{"formula": "clean RuAl(110)", "case": "O atom (in C5MoO5; bonded to C, and to Ru of the surface; one of 2 alike) of reacted Mo(CO)6 (split into C5MoO5 (on Al and Ru) and CO (on Al and Ru)), areal coverage of 1.00 per square nanometer", "xc": "RPBE ΔSCF on r²SCAN+rVV10 geometries", "remark": "not checked against measurements; other products may be lower", "shift in oxygen 1s binding energy, referred to the vacuum level by adding the adsorbate-free surface's work function, from that of oxygen bonded to carbon in molybdenum hexacarbonyl vapor [eV]": -4.18}